DFT results

compound; symmetry; case; observed; theory; remark; result
wurtzite magnesium telluride; -; substitutional bromine impurity at the tellurium site, 1/18 substitution; undoped MgTe (β, wurtzite, P63mc): band gap = 3.49 eV (direct); HSE; doubtful: the k-mesh, or the interpolation on it, may be too coarse; "calculated widest gap near the Fermi level 2.675 eV; net spin moment of the cell 1 μB; largest spin moment on one atom 0.023 μB"
Y8SbTe4Se3; No. 166; substitutional bromine impurity at the tellurium site (site 1 of 2), 1/8 substitution; -; r²SCAN; doubtful; lattice constant c 21.09 Å
In4GaAs3Sb2; No. 8; neutral arsenic self-interstitial, pure-element reservoirs, 30-atom supercell; -; GGA-PBEsol; -; formation energy 2.1 eV
FeCoNi3 intermetallic; No. 63; (001)-oriented surface, slab thickness = 5.2 Å; -; HISS; doubtful: it includes the strain energy of another functional's geometry; surface energy 1.4 J/m2
CaIr4Zn8 intermetallic; No. 139; neutral zinc-site vacancy (next to 4 Ir and 6 Zn), 26 atoms per supercell; -; HSE; -; density of states within about 0.4 eV of the Fermi level 0.300 states/eV per atom
dilead trioxide(001); No. 62; slab thickness = 5.9 Å; -; WC; doubtful: it includes the strain energy of another functional's geometry; surface energy 0.5 J/m2
Ba2PdTe; Imma; -; -; PET-OMAD-S+D3(BJ) (machine-learned potential); -; formation energy -0.9 eV/atom
sodium neptunium oxide (Na4NpO5); No. 87; -; -; GGA-PBEsol; -; largest spin moment on one atom 0.921 μB
Ga4P2SbAs; Pm; -; -; HSE; -; "density 4.868 g/cm³; mean distance to the nearest neighbour 2.412 Å; lattice constant a 6.597 Å; lattice constant b 4.003 Å; lattice constant c 6.942 Å; β of the conventional cell 90.04 °"
Ag2Te2Se; No. 2; substitutional sulfur impurity at the tellurium site, 1/14 substitution; -; HSE; -; density of states within about 0.4 eV of the Fermi level 0.432 states/eV per atom
SnGe2Se2Te(100); No. 36; slab thickness = 8.7 Å; -; GGA-PBEsol; -; surface energy 0.2 J/m2
dinickel boride; No. 140; -; -; AM05; -; density of states within about 0.4 eV of the Fermi level 0.654 states/eV per atom